{"formula": "[Fe(C2H7NO)(OH)(H2O)2]+ in water", "case": "trigonal bipyramidal, quintet, ligand bound by 1 alcohol OH and 1 amine N, protonated at coordinated alcohol O; ligand, in any protonation state: ethanolamine", "xc": "B3LYP-D4/C-PCM with 12 explicit outer waters", "average Fe–N(amino) bond distance [angstrom]": 2.136, "mean Fe–OH bond length to the ligand's alcohol group [angstrom]": 2.269, "mean bond length ⟨Fe–OH⟩ [angstrom]": 1.968, "average Fe–O distance to the coordinated water molecules [angstrom]": 2.138, "n_HB donated to outer-shell waters": 6, "number of H-bonds accepted from outer-shell waters": 5}